Calculated properties

compound & space group & system & theory & result \\
\hline
Np2Te5 & P42/nmc, no. 137 & +1.5% uniaxial strain along [110], other dimensions held & HSE06 & calculated band gap 0.0 eV \\
MgSnP2O8 & C2/m & - & LDA & calculated band gap 3.1 eV \\
ordered LiIn0.5Al0.5Se0.75S1.25 & P1, no. 1 & +0.5% biaxial strain in the (100) plane & PBEsol & lattice constant a 6.731 Å; lattice constant b 6.798 Å; lattice constant c 8.139 Å; density 3.298 g/cm³; mean distance to the nearest neighbour 2.358 Å; shortest distance from Al to its first shell of neighbours 2.259 Å \\
P4SSc5 & I4/mmm, no. 139 & - & PET-OMat-S (machine-learned potential) & bulk modulus 94 GPa \\
FO3ScSr2 & P4/nmm, no. 129 & - & WC & formation energy -3.5 eV per atom \\
CsCl-type RuV & - & at 4 GPa & LDA & density of states within about 0.2 eV of the Fermi level 1.625 states/eV per atom; mean Fermi velocity 3.093 10⁵ m/s \\
Li6SrZn4 & P-6m2, no. 187 & - & r2SCAN & density 3.038 g/cm³; mean distance to the nearest neighbour 2.702 Å; lattice constant a 7.406 Å; lattice constant c 4.497 Å; mean distance from the Li site to its first shell of neighbours 2.983 Å \\
ordered In0.4Al0.6As0.2Sb0.8 & Cm, no. 8 & - & TPSSh & calculated smallest direct gap 1.176 eV \\